Computed values

Task: estimate the r2SCAN-D4//ωB97X-D3(BJ) result for the HfCl2(NC4H8) + Cl channel of gas-phase HfCl3(NC4H8) dissociation (ligand: pyrrolidino) (remark: not checked against measurements).
Answer: bond dissociation energy at 0 K 5.30 eV

Q: What does ωB97M-V//ωB97X-D3(BJ) give for the HfCl2(OCH2CF3) + Cl channel of gas-phase HfCl3(OCH2CF3) dissociation (remark: not checked against measurements)?
A: The bond dissociation energy at 0 K is 5.28 eV.

Task: estimate the ωB97M-V//ωB97X-D3(BJ) result for the CF3 + Br channel of gas-phase CF3Br dissociation (remark: not checked against measurements).
Answer: bond dissociation energy at 0 K 2.98 eV

Q: What does ωB97M-V//ωB97X-D3(BJ) give for the gas-phase dissociation iPr-fmd → (CH3)2CHNCH + NiPr (parent molecule: the neutral radical of the N,N'-diisopropylformamidinato ligand) (remark: not checked against measurements)?
A: The bond dissociation energy at 0 K is 3.65 eV.

Q: What does PBE0-D3(BJ)//ωB97X-D3(BJ) give for the gas-phase dissociation XeF2 → XeF + F (remark: not checked against measurements)?
A: The bond dissociation energy at 0 K is 2.18 eV.

Q: What does r2SCAN-D4//ωB97X-D3(BJ) give for the Mn(CO)5 + I channel of gas-phase MnI(CO)5 dissociation (remark: not checked against measurements)?
A: The bond dissociation energy at 0 K is 2.17 eV.

Task: estimate the CCSD(T)//ωB97X-D3(BJ) result for the SiCl2 + O channel of gas-phase SiOCl2 dissociation (remark: not checked against measurements).
Answer: bond dissociation energy at 0 K 5.46 eV

Task: estimate the r2SCAN-D4//ωB97X-D3(BJ) result for the gas-phase dissociation WF4Cl → WF4 + Cl (remark: not checked against measurements).
Answer: bond dissociation energy at 0 K 3.49 eV

Q: What does CCSD(T)//ωB97X-D3(BJ) give for the Zr(NH2)3 + Cl channel of gas-phase ZrCl(NH2)3 dissociation (remark: not checked against measurements)?
A: The bond dissociation energy at 0 K is 5.21 eV.

Q: What does PBE0-D3(BJ)//ωB97X-D3(BJ) give for the gas-phase dissociation CuCp(py) → Cu(py) + Cp (py: pyridine) (remark: not checked against measurements)?
A: The bond dissociation energy at 0 K is 3.20 eV.

Task: estimate the r2SCAN-D4//ωB97X-D3(BJ) result for the removal of NH2 from gaseous AlH2(NH2) to leave AlH2 (remark: not checked against measurements).
Answer: bond dissociation energy at 0 K 4.41 eV

Task: estimate the r2SCAN-D4//ωB97X-D3(BJ) result for the gas-phase dissociation RuMe(CO) → RuMe + CO (remark: not checked against measurements).
Answer: bond dissociation energy at 0 K 2.45 eV

Q: What does ωB97M-V//ωB97X-D3(BJ) give for the ScCl2 + Cl channel of gas-phase ScCl3 dissociation (remark: not checked against measurements; unsure, as CCSD(T) disagrees)?
A: The bond dissociation energy at 0 K is 5.10 eV.

Task: estimate the PBE0-D3(BJ)//ωB97X-D3(BJ) result for the removal of OH from gaseous AlCl(OH) to leave AlCl (remark: not checked against measurements).
Answer: bond dissociation energy at 0 K 3.40 eV

Q: What does r2SCAN-D4//ωB97X-D3(BJ) give for the gas-phase dissociation TaI2 → TaI + I (remark: not checked against measurements; includes a large, rough spin-orbit shift; a ground state's spin is unsure)?
A: The bond dissociation energy at 0 K is 3.95 eV.

Task: estimate the ωB97M-V//ωB97X-D3(BJ) result for the removal of PH3 from gaseous SiCl2(PH3) to leave SiCl2 (remark: not checked against measurements).
Answer: bond dissociation energy at 0 K 0.25 eV

Q: What does ωB97M-V//ωB97X-D3(BJ) give for the removal of GeH3 from gaseous Ga(GeH3)Cl2 to leave GaCl2 (remark: not checked against measurements)?
A: The bond dissociation energy at 0 K is 2.79 eV.

Q: What does ωB97M-V//ωB97X-D3(BJ) give for the gas-phase dissociation Ge(SH)3 → Ge(SH)2 + SH (remark: not checked against measurements)?
A: The bond dissociation energy at 0 K is 1.29 eV.

Task: estimate the r2SCAN-D4//ωB97X-D3(BJ) result for the gas-phase dissociation GeCl3(OtBu) → GeCl2(OtBu) + Cl (remark: not checked against measurements).
Answer: bond dissociation energy at 0 K 3.75 eV

Q: What does CCSD(T)//ωB97X-D3(BJ) give for the InH + I channel of gas-phase InHI dissociation (remark: not checked against measurements)?
A: The bond dissociation energy at 0 K is 1.50 eV.

Task: estimate the PBE0-D3(BJ)//ωB97X-D3(BJ) result for the gas-phase dissociation WMe5 → WMe4 + CH3 (remark: not checked against measurements).
Answer: bond dissociation energy at 0 K 1.67 eV

Task: estimate the r2SCAN-D4//ωB97X-D3(BJ) result for the gas-phase dissociation Ti(NMe2)(OH)3 → Ti(OH)3 + NMe2 (remark: not checked against measurements).
Answer: bond dissociation energy at 0 K 3.09 eV

Q: What does CCSD(T)//ωB97X-D3(BJ) give for the gas-phase dissociation ScCl2(NHMe) → ScCl(NHMe) + Cl (remark: not checked against measurements)?
A: The bond dissociation energy at 0 K is 5.43 eV.

Task: estimate the PBE0-D3(BJ)//ωB97X-D3(BJ) result for the gas-phase dissociation GeH3Et → GeH3 + C2H5 (remark: not checked against measurements).
Answer: bond dissociation energy at 0 K 3.05 eV